At the HSE06 on r2SCAN geometries level, a Ga atom (bonded to 4 O; 3.55 Å from the defect) at an O vacancy holding one H (charge -1; as H on metal; the missing O was bonded to 2 In and 1 Ga; nearest metals Ga at 1.7 Å, In at 2.6 Å, Ga at 3.2 Å, Zn at 3.3 Å and In at 3.5 Å) in amorphous InGaZnO4 of low density (4.75 g/cm³) (remark: such values missed their lab check; a learned potential made the glass; it may ionize in a larger cell; metals trap two of the electrons, and in HSE06 such forms are almost never as stable as charge +1) shows a quadrupole coupling C_Q of ⁷¹Ga of -18.1 MHz.
At the r2SCAN with semicore states level, a Ga atom (bonded to 5 O at 1.84 to 2.06 Å) in amorphous form of Ga2O3 (pristine, quenched model 1) (remark: such values missed their lab check; a learned potential made the glass) shows a quadrupole coupling C_Q of ⁷¹Ga of 15.3 MHz.